HSE06 run on CaNi2In2 [C2/m], (010) facet, 9.9 Å film (remark: doubtful: it includes the strain energy of another functional's geometry) finished: surface formation energy = 1.01 J/m^2
PET-OMat-S+D3(BJ) (machine-learned potential) run on BeHgZnTe3 [Imm2], (010) facet, 4.3 Å film finished: surface formation energy = 0.36 J/m^2
SCAN+rVV10 run on Cu2ZnSiS3Se [Cm] (remark: doubtful: it includes the strain energy of another functional's geometry) finished: enthalpy of formation = -0.63 eV/atom
LDA run on Ge3Se4 [C2/m], (110) surface, 10.7 Å film finished: near-Fermi-level density of states (DOS, window half-width ≈ 0.2 eV) = 0.227 states/eV per atom
HSE06 run on SrNi2Ga2, (101)-oriented slab, about 12 Å thick (on the ordered crystal's own axes), with Al for the outermost Ga finished: work function φ = 4.08 eV
optB88-vdW run on YMn4Si2 [Cmmm], (110) facet, 14.7 Å film finished: near-Fermi-level density of states (DOS, window half-width ≈ 0.2 eV) = 0.847 states/eV per atom
HSE06 run on Ti5Sn [Cmmm] finished: near-Fermi-level density of states (DOS, window half-width ≈ 0.2 eV) = 0.664 states/eV per atom
GAM run on RhAlCl6, substitutional Ni on the Rh site (Ni_Rh) in a sheet, 1 in 4 (remark: doubtful: it includes the strain energy of another functional's geometry) finished: substitution energy E_sub = 0.93 eV
HSEsol run on Pt4S4Se3Te [Pm], Cl substituting for S (site 3 of 4), 1 in 8 finished: near-Fermi-level density of states (DOS, window half-width ≈ 0.4 eV) = 0.160 states/eV per atom
HSE06 run on RuCuGa2 [P4/mmm], (110) facet, 8.8 Å film (remark: doubtful: it includes the strain energy of another functional's geometry) finished: surface formation energy = 1.26 J/m^2
PET-OMat-S (machine-learned potential) run on Ti2RuNiGe2 [Pmn21] finished: Hill shear modulus = 64.09 GPa, Young's modulus (Voigt–Reuss–Hill average) = 169.7 GPa, Poisson's ratio from the Hill-averaged bulk and shear moduli = 0.324, longitudinal wave speed c_L in a polycrystal = 5.722 km/s, transverse wave speed c_T in a polycrystalline solid = 2.921 km/s, Debye temperature from elastic constants = 397.2 K
MACE-MPA-0+D3(BJ) (machine-learned potential) run on ordered CdSe0.75Te0.25 [P3m1], neutral Cd on the Te site (Cd_Te) (site 1 of 2), 48-atom cell, from the pure elements finished: defect formation energy = 2.24 eV